Q: What does DFT-PBEsol give for Sc2Te3 in Immm?
A: The formation energy per atom is -1.20 eV/atom.

Q: What does DFT-PBEsol give for monoclinic Ba4Cu8Te5Se3 in Pm, monoclinic?
A: The formation energy per atom is -0.78 eV/atom.

Q: What does PET-OMat-S (machine-learned potential) give for monoclinic Sc2TaBC in C2, monoclinic?
A: The formation energy per atom is -0.41 eV/atom.

Q: What does DFT-HSE06 give for orthorhombic SrMg2Ag in Cmcm, orthorhombic (remark: doubtful: it includes the strain energy of another functional's geometry)?
A: The formation energy per atom is -0.20 eV/atom.

Q: What does vdW-DF2 give for MgB4 in Pnma?
A: The formation energy per atom is -0.16 eV/atom.
Experiment gives MgB4 (Pnma) a formation enthalpy of -105.1 kJ/mol (298 K).

Q: What does rev-vdW-DF2 give for Ge2SeTe in R3m?
A: The formation energy per atom is -0.12 eV/atom.

Task: estimate the DFT-r2SCAN result for hexagonal Na2AuSn3 in P63/mmc, hexagonal.
Answer: formation energy per atom -0.31 eV/atom

Q: What does DFT-r2SCAN give for Ni4In2Sn5Bi in P-42m?
A: The formation energy per atom is -0.11 eV/atom.

Q: What does DFT-r2SCAN give for tetragonal LaY2In in I-4m2, tetragonal?
A: The formation energy per atom is -0.32 eV/atom.

Task: estimate the SevenNet-0 (machine-learned potential) result for LaPdZnGa2 in I-4m2.
Answer: formation energy per atom -0.68 eV/atom

Task: estimate the DFT-PBEsol result for orthorhombic Mn5FeGeGa in Amm2, orthorhombic.
Answer: formation energy per atom -0.07 eV/atom

Q: What does r2SCAN+D3(BJ) give for a sheet of trigonal Hf2TiSe6 in P-31m, trigonal (layer count 1)?
A: The formation energy per atom is -1.37 eV/atom.